| formula | symmetry | case | method | remark | result | experiment |
|---|---|---|---|---|---|---|
| the gas-phase ion-pair formation e⁻ + Ta(OH)2 → Ta(OH)⁺ + OH⁻ + e⁻ | - | - | r²SCAN-D4//ωB97X-D3(BJ) | not checked against measurements; a ground state's spin is unsure | thermochemical threshold energy at 0 K 11.00 eV | - |
| Al3 Ti1 | I4/mmm | - | PBEsol on r²SCAN geometries | - | formation energy -0.4 eV/atom | Al3 Ti1 (DO22, I4/mmm): formation enthalpy = -146.4 kJ/mol (298 K) |
| amorphous In-Ga-Zn oxide (In:Ga:Zn = 2:1:1) | - | O atom (bonded to 2 In and 1 Ga; 2.64 Å from the defect) at an O vacancy (charge 0; the missing O was bonded to 3 In and 1 Zn; nearest metals In at 1.8 Å, In at 2.0 Å, Zn at 2.1 Å, In at 2.6 Å and Ga at 3.3 Å) | HSE06 on r²SCAN geometries | such values missed their lab check; a learned potential made the glass | quadrupole coupling C_Q of ¹⁷O 6.81 MHz | - |
| interstitial C at the metastable form of the coincidence interface of Si-terminated NiSi2(111) with N-terminated TiN(111) | - | one solute atom per 0.88 nm², matched at 7:12 surface cells, rotated by 10.9°, TiN strained by -2.8% and -2.8% | RPBE | the same calculation in r2SCAN missed its lab check; an idealized interface, with no sites tried inside the TiN; the clean interface may be only metastable; the conductor would break within itself first; the fracture surfaces are metastable | Rice-Wang change in the work of separation per solute atom (negative if embrittling) (solute on the TiN fracture surface) -0.87 eV | - |
| amorphous Ga-Zn-O (Ga:Zn = 1:5) containing one interstitial O2 molecule | - | at a site beside a void where it rests at charge 0 as a triplet O2 molecule, with O bonded to Zn at 2.44 Å, and O bonded to Zn at 2.40 Å | HSE06 hybrid DFT | a learned potential made the glass; not checked against measurements, and a related check on crystals missed; one site in one model | transition level below conduction band (0/-2) 1.00 eV; transition level below conduction band (0/-1) 1.05 eV; transition level below conduction band (-1/-2) 0.94 eV | - |
| monoclinic HfO2 | P21/c | Fe on Hf's site, net spin 4 μB at charge 0 and 5 μB at charge -1 | r2SCAN meta-GGA | the spin is unsure; such barriers missed their lab check, and real ones can be far lower | classical capture barrier from the configuration-coordinate curves (electron capture at charge 0) 1.53 eV | - |
| gas-phase reaction SiMe2(NMe2)2 + NH3 → SiMe(NH2)(NMe2)2 + CH4 | - | - | r²SCAN-D4//PBE0-D3(BJ) | not checked against measurements; the barrier from the reactants' complex may be much higher | activation enthalpy at 298 K (one step, from separated reactants) 205.0 kJ/mol | - |
| gas-phase dissociative electron attachment e⁻ + HMe-amd → CH3NHCNCH3 + CH3⁻ | - | parent molecule: N,N'-dimethylacetamidine | PBE0-D3(BJ)//ωB97X-D3(BJ) | not checked against measurements | thermochemical threshold energy at 0 K 3.77 eV | - |
| surface reaction NiF* ⟶ Ni* + F* on the Ni/Si-terminated NiSi(111) slab | - | - | optB88-vdW//rev-vdW-DF2 | this method puts whole depositions too far uphill; a bond is so stretched that an adsorbate may be little more than its pieces | reaction energy (each species adsorbed separately) -0.98 eV | - |
| clean Mo(110) single-crystal surface | - | ordered monolayer of the phosphonic acid C18H39O3P (R-PO(OH)2 → RPO3* + H2, R = octadecyl), coverage 4.77 molecules nm⁻², 1 per surface cell | BEEF-vdW on rev-vdW-DF2 geometries | this kind of calculation missed its lab check; such changes were mostly too negative | change in work function on coating -1.11 eV | - |
| bare Ru(0001) vs. a-SiO2 (4.1 OH/nm²) | - | initial uptake of AlCl3 after the inhibitor (dimethylamino)trimethylsilane (100 Pa; a layer with a one-molecule gap in each cell wherever it stays), precursor pressure at the surface 10 Pa | transition-state theory on optB88-vdW//r²SCAN+rVV10 (no better than guessing on published processes) | r2SCAN+rVV10 missed its lab check on sticking probabilities; first steps on ideal surfaces, not a film's selectivity; one patch of a glass that a learned potential made; the reference surface relaxed to a lower form; the slab has a lower form; this approach missed its lab check on selectivity; uptake on Ru(0001) may be too high; uptake on SiO2 may be too high | log10 of the uptake rate on Ru(0001) over that on SiO2 (150 °C) 0.0; log10 of the uptake rate on Ru(0001) over that on SiO2 (250 °C) 0.0 | - |
| the reaction SiF2N(CH3)2* → N(CH3)2* + SiF2* on Si-terminated hexagonal MoSi2(10-11) | - | - | rev-vdW-DF2 | this method missed its lab check | activation barrier from the adsorbed reactant 0.70 eV | - |
| N dangling bond (backed by three Ga) with added F near the interface of Al2O3 on GaN(0001) | - | 1.3 Å into the GaN from its (000-1) nitrogen-face interface with Al2O3 (interface 2) | r2SCAN meta-GGA | one site in one model; shallow levels aren't counted; a lower structure may be missing; the passivant doesn't stay bonded at the defect; the defect moves or rebonds away from this site | stable charge with the Fermi level at the VBM of GaN 0.00 e; stable charge with the Fermi level at the CBM of GaN -2 e | - |
| gas-phase dissociation GaHEt → GaH + C2H5 | - | - | CCSD(T)//ωB97X-D3(BJ) | not checked against measurements | bond dissociation energy at 0 K 1.24 eV | - |
| (0001) LaF3 surface | - | ligand transfer F* + Hhfac → hfac* + HF, which hands hfac to a top La atom (originally bonded to 9 F), cell area 1.33 nm² | r²SCAN+rVV10 | not checked against measurements; includes a rearrangement after desorption | desorption energy of the gaseous product 0.07 eV | - |
| 3C-SiC (F-43m) with Al on 3.12% of the C sites (1.5×10²¹ cm⁻³) | - | periodic array of neutral dopants, at the undoped r2SCAN lattice, no spin-orbit coupling | TASK on r²SCAN geometries | not checked against measurements; the valence band edge is ill-defined | shift on doping of the lowest level into which the valence band edge splits (majority spin) -0.308 eV; spectral weight of the lowest level into which the valence band edge splits (majority spin) 74 %; shift on doping of the second-lowest level into which the valence band edge splits (majority spin) 1.272 eV; spectral weight of the second-lowest level into which the valence band edge splits (majority spin) 22 % | - |